compound  space group  system  method  remark  result
Sc2VC2  C2/c  -  GGA-PBEsol  -  density of states within about 0.2 eV of the Fermi level 0.564 states/eV per atom
NiV2S4(0 0 1) surface  C2/m  15.6 Å film  AM05  -  density of states within about 0.2 eV of the Fermi level 0.754 states/eV per atom
LaNiBN  P4/nmm  (100) surface, 7.4 Å film  WC  doubtful  density of states within about 0.2 eV of the Fermi level 0.482 states/eV per atom
Na3CrO4  -  (100) slab, about 10 Å thick (on the ordered crystal's own axes)  MS-B86bl  -  density of states within about 0.2 eV of the Fermi level 0.375 states/eV per atom; spin polarisation near the Fermi level 96.30 %; largest spin moment on one atom 1.265 μB
LaPtPdIn  -  (10-10) film, about 8 Å thick, with Lu for the outermost La  r²SCAN  -  density of states within about 0.2 eV of the Fermi level 0.544 states/eV per atom
Fe4Ge  -  (110) slab, about 9 Å thick, with Co for the outermost Fe  HSEsol  -  density of states within about 0.2 eV of the Fermi level 0.342 states/eV per atom; spin polarisation near the Fermi level -11.67 %; largest spin moment on one atom 3.115 μB
PoSe3(0 0 1) surface  Im-3m  17.6 Å film  GGA-PBEsol  -  density of states within about 0.2 eV of the Fermi level 0.622 states/eV per atom
Sc2MoMn  P4mm  -  r²SCAN  -  density of states within about 0.2 eV of the Fermi level 0.944 states/eV per atom; mean Fermi velocity 2.186 10⁵ m/s